| Formula | Symmetry | Case | Theory | Result |
|---|---|---|---|---|
| Sn2S3Se | P-3m1 | on the lattice of Mo2S3Se | optB86b-vdW | DOS within ~0.4 eV of E_F 0.408 states/eV per atom |
| Ti3Ru5RhAl3 | P4mm | uniaxial [100] strain of +3% | DFT (PBE) | DOS within ~0.4 eV of E_F 0.454 states/eV per atom; total energy per atom referenced to zero strain 10.58 meV atom⁻¹; applied uniaxial stress (σ > 0 for tension) 8.046 GPa |